PdNiGe (palladium nickel germanide) (space group P4/nmm, No. 129) was studied in r2SCAN meta-GGA, where its formation energy from the elements equals -0.4 eV per atom.
AuIn3As2Te2 (space group P-4m2, No. 115) was studied in r2SCAN meta-GGA, where its formation energy from the elements equals -0.3 eV per atom.
Ga6Se5S (space group Cm, No. 8) was studied in r2SCAN+rVV10 (remark: doubtful: it includes the strain energy of another functional's geometry), where its formation energy from the elements equals -0.7 eV per atom.
Sr3Ag2Cu2P4 (space group P-3m1) was studied in rMS-RPBEl (remark: doubtful: it includes the strain energy of another functional's geometry), where its formation energy from the elements equals -0.5 eV per atom.
SrBa3S4 (strontium barium sulfide) (space group P4/mmm, No. 123) was studied in PET-OMat-S (machine-learned potential), where its formation energy from the elements equals -2.1 eV per atom.
Na2AgAuTe2 (sodium silver gold telluride) (space group P-6m2, No. 187) was studied in optB88-vdW, where its formation energy from the elements equals -0.5 eV per atom.
Within AM05, Hf2CrN3 (hafnium chromium nitride) (space group Immm, No. 71) (remark: doubtful: it includes the strain energy of another functional's geometry) is found to have a formation energy from the elements of -1.4 eV per atom.
Within r2SCAN+D3(BJ)-ATM, CaCdZnS3 (calcium cadmium zinc sulfide) (space group Cm, No. 8) is found to have a formation energy from the elements of -1.3 eV per atom.
the Ag-Ca-Bi compound Ag4CaBi2 (space group R-3m, No. 166) was studied in HSE06 hybrid DFT, where its formation energy from the elements equals -0.3 eV per atom.
Within HSE06 hybrid DFT, Na2LiTaS4 (space group P-42m) is found to have a formation energy from the elements of -1.3 eV per atom.
Within r2SCAN+D3(BJ), La4C4S3O (space group Cm, No. 8) (remark: doubtful: it includes the strain energy of another functional's geometry) is found to have a formation energy from the elements of -1.5 eV per atom.
Within TPSS, Ga4NP2Sb (space group P-4m2, No. 115) is found to have a formation energy from the elements of -0.1 eV per atom.
Within DFT-LDA, RuAlO4 (ruthenium aluminum oxide) (space group P2_1/c, No. 14) (remark: doubtful: it includes the strain energy of another functional's geometry) is found to have a formation energy from the elements of -2.2 eV per atom.
Within DFT-LDA, Cd4Zn2Se5Te (space group Cm, No. 8) (remark: doubtful: it includes the strain energy of another functional's geometry) is found to have a formation energy from the elements of -0.5 eV per atom.
the W-Al-Ga compound W8Al3Ga (space group Immm, No. 71) was studied in GGA-PBEsol, where its formation energy from the elements equals 0.0 eV per atom.
Hg4SSe2Te (space group Amm2) was studied in MS0 (remark: doubtful: it includes the strain energy of another functional's geometry), where its formation energy from the elements equals -0.2 eV per atom.
LiIrBiAsO6 (space group R3, No. 146) was studied in r2SCAN+rVV10, where its formation energy from the elements equals -1.4 eV per atom.
Within revTPSS, Li2InAlS2Se2 (space group C2, No. 5) (remark: doubtful: it includes the strain energy of another functional's geometry) is found to have a formation energy from the elements of -1.1 eV per atom.
Y2In2Se3S3 (space group Cm, No. 8) was studied in r2SCAN+D3(BJ)-ATM, where its formation energy from the elements equals -1.5 eV per atom.
K2LiOCl (space group P4/mmm, No. 123) was studied in MS0, where its formation energy from the elements equals -1.7 eV per atom.
BiSbS2F2 (space group Pmn21) was studied in optB88-vdW, where its formation energy from the elements equals -1.5 eV per atom.
Within PET-OMAD-S (machine-learned potential), Ag2Zn3Al3 (space group R32) is found to have a formation energy from the elements of 0.0 eV per atom.
Within DFT-LDA, the Cr-Rh compound Cr3Rh (space group Pm-3m, No. 221) is found to have a formation energy from the elements of 0.2 eV per atom.
Within MACE-MPA-0 (machine-learned potential), SrInB2O6 (space group R-3, No. 148) is found to have a formation energy from the elements of -2.4 eV per atom.
Within MACE-MPA-0 (machine-learned potential), Sn3Si3GeC3 (space group Cm) is found to have a formation energy from the elements of 0.4 eV per atom.
Within GGA-PBEsol, Mg2TaN3 (space group C2/c) is found to have a formation energy from the elements of -1.2 eV per atom.
the Hf-Sc-Ag compound HfScAg8 (space group P4/m, No. 83) was studied in GGA-PBEsol, where its formation energy from the elements equals -0.2 eV per atom.
Rb2Sb2STe2Se (space group P1, No. 1) was studied in DFT-LDA (remark: doubtful: it includes the strain energy of another functional's geometry), where its formation energy from the elements equals -0.5 eV per atom.
YRu2Ga2C (yttrium ruthenium gallium carbide) (space group P4/mmm, No. 123) was studied in rSCAN (remark: doubtful: it includes the strain energy of another functional's geometry), where its formation energy from the elements equals -0.5 eV per atom.
Pd4Si (space group Cmmm) was studied in r2SCAN+rVV10, where its formation energy from the elements equals -0.5 eV per atom.
LaV2Si2C (space group P4/mmm, No. 123) was studied in rVV10, where its formation energy from the elements equals -0.5 eV per atom.
ZrNi5As (space group P4/mmm) was studied in HSE06 hybrid DFT (remark: doubtful: it includes the strain energy of another functional's geometry), where its formation energy from the elements equals -0.4 eV per atom.